Simulation summary

WC predicts that the cubic CoNiAs (110) surface in F4̄3m (3.8 Å film) (remark: doubtful: it includes the strain energy of another functional's geometry) has a surface energy γ of 1.67 J/m2.

WC gives a neutral Mg vacancy defect in orthorhombic MgRuSi₄ in Fmmm (24-atom cell) an electronic DOS in a window of about ±0.4 eV centered on the Fermi energy of 0.234 states/eV per atom.

AM05 gives a substitutional Lu dopant in bcc V (1 in 32) an electronic DOS in a window of about ±0.4 eV centered on the Fermi energy of 1.593 states/eV per atom.

WC gives trigonal RbKGeF₆ in P3m1 (remark: doubtful: it includes the strain energy of another functional's geometry) an excess enthalpy over a mechanical mixture of P3̄m1 K₂GeF₆ and P3̄m1 Rb₂GeF₆ of 2.591 meV/atom.